Computed values

formula; symmetry; system; functional; remark; result
reaction NbF5(g) + 13/2 Si2H6(g) → NbSi2(s) + 5/4 SiF4(g) + 39/4 SiH4(g), per NbF5 consumed; -; -; optB88-vdW//rev-vdW-DF2; this method missed its lab check, putting depositions too far uphill; "electronic energy of reaction -4.08 eV; reaction free energy ΔG(T = 200 °C, p_i = 1 bar for each gas) -5.45 eV; reaction free energy ΔG(T = 300 °C, p_i = 1 bar for each gas) -5.71 eV; reaction free energy ΔG(T = 400 °C, p_i = 1 bar for each gas) -5.94 eV"
intermediate in the gas-phase exchange of ligands between Ta(CH3O)5 and BH3 to give TaH(CH3O)4 and BH2OCH3; -; on the singlet surface, new bonds made with the old ones still present; ωB97X-D3(BJ); -; "boron–oxygen distance for the bond that the reaction forms 1.53 Å; Mayer bond order of the B–O bond formed in the reaction 0.67"
bare amorphous InGaZnO4; -; "surface Zn atom (bonded to 3 O, and to N of the adsorbate; 1.6 Å below the adsorbate-free surface's top heavy atom; one of 2 alike) beside intact adsorbed N2H4, coverage 0.86 per nm²"; r2SCAN+rVV10; one small patch, and a learned potential made the glass; "minimum bond distance r_min(Zn–O) 1.89 Å; maximum Zn–O bond length 2.02 Å; Zn–N bond length to the adsorbate 2.09 Å"
surface reaction CH2C_ads → CH2_ads + C_ads at the Al/Ir-terminated (110) surface of IrAl; -; -; harmonic transition-state theory on RPBE//rev-vdW-DF2; -; "log₁₀ of the forward rate constant k_f (s⁻¹) at 200 °C -9.8; log₁₀ of the forward rate constant k_f (s⁻¹) at 300 °C -5.8; log₁₀ of the forward rate constant k_f (s⁻¹) at 400 °C -3.0; 300 °C reverse rate constant per site at unit coverages, log10(k/s⁻¹) 5.6"
perovskite BaTiO3 with 3 Zr for Ti in 8 formula units; -; one quasi-random cell, stress-free; HSE06 on r2SCAN+rVV10 geometries; not checked against measurements; excess energy over a mechanical mixture of 0.625 perovskite BaTiO3 and 0.375 perovskite BaZrO3 19.5 meV per formula unit
H/ZnO(10-10) (wurtzite, 6.0 H nm⁻² on the clean surface); -; simulation cell with a 1.34 nm² cross-section parallel to the surface; HSE06//r2SCAN+rVV10; -; change in the vacuum level from the unmodified surface, with potentials aligned deep in the slab 0.03 eV
β-Si3N4(0001) with mixed OH/NH termination (6.0 and 6.0 groups per nm², respectively); -; reaction N-H* + Mo(NMe2)4 → N-Mo(NMe2)3* + HNMe2 (Mo(NMe2)4 = tetrakis(dimethylamido)molybdenum), cell footprint 1.50 nm²; ωB97M-V//r2SCAN+rVV10; "not checked against measurements; other bonds change too; the product isn't quite the equation's; the slab has a lower form"; reaction energy including product desorption, relative to the separated reactants -0.22 eV
initially bare bixbyite In2O3(111), after replacing 6.8 O per nm² by 2 Cl each; -; removal of one surface atom as InCl3(g), 1.78 nm² cell; HSE06//r2SCAN+rVV10; "not checked against measurements; a rebuilt layer, which a real surface needn't reach; an upper bound"; lowest removal energy found among the sites, with any ligands supplied by the surface 0.67 eV
amorphous oxide with a metal composition of In:Ga:Zn = 2:3:1; -; Ga atom (bonded to 4 O at 1.80 to 1.89 Å) (the lower in coupling of 2 such), defect-free, melt-quenched sample 1; HSE06 on r2SCAN geometries; "such values missed their lab check; a learned potential made the glass"; NQCC C_Q for Ga-71 15.1 MHz
TiCl3 on the Si-terminated (021) facet of TiSi2 in the C49 structure (axis convention a < c < b); -; -; rev-vdW-DF2; "this method missed its lab check; the surface itself rearranges"; "adsorption energy E_ads (negative = bound) -2.46 eV; E_form (ref. Ti(s), HCl(g), H2(g)) -5.13 eV"
gaseous SiH3Cl⁻; -; doublet, anion of: chlorosilane; ωB97X-D3(BJ); the ion is at best metastable; "maximum Hirshfeld atomic spin population for H 0.11; integrated spin density on the Cl atom (Hirshfeld partitioning) 0.19"
antipolar orthorhombic (Pbca) ZrO2 with Y on 6.25% of the cation sites, compensating vacancies on 1.56% of the O sites and uncompensated vacancies on 3.12% of the O sites; -; stress-free, one quasi-random Zr30Y2O61 cell; DFT-PBEsol; not checked against measurements; energy difference from the polar Pca2_1 phase, E − E(Pca2_1) -5.0 meV per formula unit
an O vacancy near the interface of amorphous Al2O3 on amorphous InGaZn4O7; -; 3.8 Å into the amorphous InGaZn4O7 from interface 2, at a site bonded to 1 Ga + 1 In + 1 Zn; DFT-HSE06; one site in one model; "spin-only total magnetic moment of the supercell, charge state 0 0.00 μB; shortest interatomic distance across the vacant site, Ga-In, for charge state q = 0 2.87 Å"
zinc-blende GaAs; F-43m; interstitial F, charge -1, no free-carrier scattering, 1e20 defects/cm³; PBEsol (partly with r2SCAN force constants) + T-matrix and Boltzmann transport; "the same calculation in r2SCAN missed its lab check on dopants that give free carriers; the defect's scattering is probably a little low"; "relative reduction in κ_ph (300 K) 40 %; added lattice thermal resistivity Δ(1/κ_L) at 300 K 19 m K/kW"
hydroxylated m-ZrO2(-111) with 4.5 bridging OH/nm²; -; "reaction C4H10O3P* + H2O → BuPO3H2 + OH* at a full inhibitor layer of butylphosphonic acid (bound by BuPO3H2 + OH* → PC4H10O3* + H2O; 4.5 per nm²), A = 1.33 nm², P = 10 Pa"; transition-state theory on r2SCAN+rVV10; "this method missed its lab check on layers' densities and losses; a higher saddle may lie on the way; the reference surface relaxed to a lower form"; "Arrhenius E_a of the reaction from the adsorbed state at 250 °C 0.66 eV; log₁₀ of the Arrhenius prefactor for the surface reaction starting from the adsorbed state, in s⁻¹, at 250 °C 11.9; log10 of the rate constant from the adsorbed state in s⁻¹ at 250 °C 5.5; log10 of the reaction probability at 250 °C -13.2"
reaction in water with HCl and Nb(O)(OH)2(ONb(O)(OH)2) as reactants and Nb(O)Cl(OH)2 and Nb(O)(OH)3 as products; -; undissociated species, c = 1 mol/L, pure H2O as implicit solvent only; DLPNO-CCSD(T)/CBS//B3LYP-D4 plus ωB97M-V/SMD solvation; checked against only a few measurements; free-energy change ΔG from reactants to products at 25 °C -12.5 kJ mol⁻¹
gas-phase dissociative ionization e⁻ + C6F12O → i-C3F7 + CF3CF2CO⁺ + 2 e⁻; -; parent molecule: perfluoro(2-methyl-3-pentanone); PBE0-D3(BJ)//ωB97X-D3(BJ); -; thermochemical threshold at 0 K 11.67 eV
gaseous Zn(nacnac)2; -; nacnac: N,N'-dimethyl-2,4-pentanediiminato; PBE0-D3(BJ); -; "dipole moment 0.00 D; energy of the highest occupied molecular orbital -5.04 eV; calculated E_LUMO − E_HOMO 4.67 eV; ZPE 1016.4 kJ mol⁻¹; standard molar entropy at 298 K 662 J/(mol K); calculated harmonic wavenumber of the strongest IR absorption band 1555 1/cm"
the gas-phase reaction Y(mmp)3 → Y(mmp)2 + mmp; -; mmp: 1-methoxy-2-methyl-2-propoxo; r2SCAN-D4//PBE0-D3(BJ); "not checked against measurements; the functionals disagree widely"; DH_298 (bond dissociation enthalpy) 510.4 kJ mol⁻¹
gas-phase DEA reaction e⁻ + SnCl → Sn + Cl⁻; -; -; r2SCAN-D4//ωB97X-D3(BJ); "not checked against measurements; an atom's spin-orbit lowering may be too small"; thermochemical threshold at 0 K 0.39 eV
gaseous CH2FCH2; -; name: 2-fluoroethyl radical; ωB97M-V//ωB97X-D3(BJ); not checked against measurements; "IP_vert 9.10 eV; AIE (cation rearranges) 7.59 eV; E(neutral) − E(anion) with both at the neutral equilibrium geometry 0.07 eV; adiabatic EA (anion relaxes to weakly associated fragments) 1.80 eV; VDE of the anionic complex of weakly interacting fragments 3.82 eV"
scission of CH3CNC(CH3)NC(CH2)CH2* into CH2C(CH2)NC(CH3)NCCH2* and H* on the (100) face of the δ phase of Ni2Si terminated by Ni (axes b < a < c); -; -; harmonic transition-state theory on r2SCAN+rVV10//rev-vdW-DF2; the same calculation in rev-vdW-DF2 missed its lab check on barriers; "log₁₀ of the forward rate constant k_f (s⁻¹) at 200 °C 6.1; log₁₀ of the forward rate constant k_f (s⁻¹) at 300 °C 7.1; log₁₀ of the forward rate constant k_f (s⁻¹) at 400 °C 7.9; 300 °C reverse rate constant per site at unit coverages, log10(k/s⁻¹) 7.4"
gas-phase reaction Rh(Me-amd)(C2H4)2 → Rh(C2H4)2 + Me-amd; -; Me-amd: N,N'-dimethylacetamidinato; a collision-limit estimate on ωB97M-V//PBE0-D3(BJ); "not checked against measurements; unsure, as CCSD(T) disagrees"; "upper-bound log10 k(p→∞) at 200 °C, with k in s⁻¹ -14.0; upper-bound log10 k(p→∞) at 300 °C, with k in s⁻¹ -8.1; upper-bound log10 k(p→∞) at 400 °C, with k in s⁻¹ -3.9"
HF on hydroxylated β-Ga2O3(010) (5.8 terminal and 5.8 bridging OH per nm²); -; adsorbed as the whole molecule, 0.73 per square nanometre; HSE06-D3//r2SCAN+rVV10; "not checked against measurements; at best metastable, as a reacted form is lower in r2SCAN+rVV10"; adsorption energy (negative if bound) -0.80 eV
Al(N(CH3)3) adsorbed on Co(0001); -; -; rev-vdW-DF2; -; "shortest Al–Co bond length between adsorbate and surface 2.31 Å; r(Al–N) within the adsorbate 2.03 Å; r(C–N) within the adsorbate 1.49 Å"
amorphous In-Ga-Zn oxide (In:Ga:Zn = 2:1:1); -; O atom (bonded to 1 In, 1 Ga and 2 Zn at 1.91 to 2.16 Å), defect-free, quenched sample 3; DFT-r2SCAN; "such values missed their lab check; a learned potential made the glass"; "nuclear quadrupole coupling constant C_Q of ¹⁷O -3.04 MHz; quadrupolar asymmetry parameter η_Q 0.02"
interstitial O at the (10 -6 -4 1)/(8 -6 -2 -9) asymmetric grain boundary (70°) of hcp Ru; -; stability rank 115 (of 137 sites, from the most stable down) by ML interatomic potential, 0.99 solute atoms per nm² of area; RPBE; not checked against measurements; segregation energy vs. lowest-energy bulk site in Ru (E_seg < 0: bound) -0.23 eV
rhombohedral Sb2Te3; R-3m, no. 166; Cu interstitial defect (Cu_i); DFT-HSE06; -; minimum Cu–Te interatomic distance in charge state +1 2.56 Å
reaction Rh(CH2CHCHCH2)(Cp)* + O* → Rh(Cp)* + CH2CHCHCH2O* on Rh(111); -; -; harmonic transition-state theory on RPBE//rev-vdW-DF2; DFT didn't follow the whole path; "log10 of the forward rate constant in s⁻¹ at 200 °C, per site at unit coverages -14.2; log10 of the forward rate constant in s⁻¹ at 300 °C, per site at unit coverages -9.6; log10 of the forward rate constant in s⁻¹ at 400 °C, per site at unit coverages -6.3; 300 °C reverse rate constant per site at unit coverages, log10(k/s⁻¹) -11.7"
elementary step SiICH3* + * → SiCH3* + I* on Mo3Si(110) with Si termination; -; -; rev-vdW-DF2; -; "r(Si···I) of the scissile bond in the transition structure 2.96 Å; rigid-slab imaginary frequency at the first-order saddle point, given as a positive number 93 1/cm; net Bader charge of the adsorbate at the transition state -0.23 e; ZPE correction to the forward barrier -0.01 eV"
tetragonal CoGa8Lu2; P4/mmm, no. 123; crystal structure from r2SCAN; LAK + Boltzmann transport with a constant mean free path; "the same calculation in r2SCAN missed its lab check; so anisotropic that a polycrystal's value can lie far from the mean"; "ordinary Hall coefficient R_0 at 295 K in a weak field parallel to a (negative for electron-like carriers) -2.46 ×10⁻¹⁰ m³/C; low-field ordinary Hall coeff. (295 K, B ∥ c, n-type negative) -2.89 ×10⁻¹⁰ m³/C; orientationally averaged weak-field ordinary Hall coefficient at 295 K -2.60 ×10⁻¹⁰ m³/C"
gas-phase reaction In(allyl)Cl2 → InCl2 + allyl; -; -; ωB97M-V//PBE0-D3(BJ) in PySCF; not checked against measurements; DH_298 (bond dissociation enthalpy) 194.0 kJ mol⁻¹